DFT results

HfIrIn5 [P4/mmm] / r2SCAN+D3(BJ)+SOC / formation enthalpy: -0.22 eV atom⁻¹
FeRu5Sn6 [C2/m, monoclinic] / PBEsol / bulk modulus K: 151 GPa
Sc2TeS [P4/mmm, tetragonal], using the Sc2TeSe cell parameters / r2SCAN-L / density of states within about 0.2 eV of the Fermi energy: 0.785 states/eV per atom / ⟨v_F⟩: 4.901 10⁵ m/s
VW5Sn2 [P-4m2, tetragonal] / MACE-MPA-0 (machine-learned potential) / Voigt–Reuss–Hill shear modulus: 100.2 GPa / Young's modulus (Voigt–Reuss–Hill average): 268.8 GPa / elastic modulus C11: 505.2 GPa / elastic modulus C12: 181.7 GPa / elastic modulus C13: 169.7 GPa / elastic modulus C33: 479.5 GPa
CIN [P4/nmm, tetragonal] / rVV10 / orientationally averaged effective hole mass (harmonic average): 1.441 m₀ / elastic modulus C11: 6.74 GPa / elastic modulus C12: 9.12 GPa / elastic modulus C13: 6.74 GPa / elastic modulus C33: 100.5 GPa
ZrW3S5Te3 [P3m1, trigonal] / r2SCAN+D3(BJ) / volume per atom: 21.2 Å^3/atom
RhGa2 [Fm-3m, cubic] / PET-OMat-S (machine-learned potential) / lowest zone-centre optic mode frequency (negative when imaginary): 165.6 cm^-1
Mg3MoN3 [Cmcm, orthorhombic], (001) plane strained biaxially by -0.8% / r2SCAN-L / density of states within about 0.4 eV of the Fermi energy: 0.098 states/eV per atom / energy difference ΔE with respect to the unstrained lattice: 1.655 meV atom⁻¹ / mean in-plane stress (negative in compression): -2.666 GPa